DFT results

At the DFT-HSE06 level, monoclinic ordered Sc$_{0.75}$Al$_{0.25}$N (space group Pm) (biaxial ε$_∥$ = -1%, (010) plane) shows a calculated band gap of 2.09 eV.